Computed values

Q: What does PBEsol ΔSCF on r2SCAN+rVV10 geometries give for a Zn atom (in C2H5Zn; bonded to C, and to 2 O of the surface) of the adsorbed product of the step O-H* + ZnEt2 → O-ZnEt* + C2H6 on (0001)-oriented wurtzite-phase ZnO, surface-hydroxylated to 5.6 bridging OH groups/nm² (coverage 0.92 per nm²) (remark: not checked against measurements; the slab has an unscreened polarization field; the product may have lower forms)?
A: The core-level Zn 2p3/2 binding-energy shift (relative to Zn bonded to 2 C in gaseous ZnEt2) is -3.61 eV.

Q: What does PBEsol ΔSCF on r2SCAN+rVV10 geometries give for a surface Zn atom (bonded to 3 O, and to O of the adsorbate; 1.8 Å below the adsorbate-free surface's top heavy atom) beside intact adsorbed Mo(CO)6 on clean amorphous InGaZnO4 surface (coverage 0.86 per nm²) (remark: its lab check passed, but had no case like this; one small patch, and a learned potential made the glass)?
A: The Zn 2p3/2 core-level shift with respect to the substrate line is 0.60 eV.